First-principles data

Calculations on an O atom (bonded to 2 In, 1 Ga and 1 Zn at 1.85 to 2.31 Å) in a-InGaZnO4 obtained at a quenching rate of 3 K ps⁻¹ (defect-free quenched configuration #4) with r2SCAN with semicore states (remark: such values missed their lab check; a learned potential made the glass) yield a ¹⁷O quadrupole coupling constant (C_Q) of 2.58 MHz.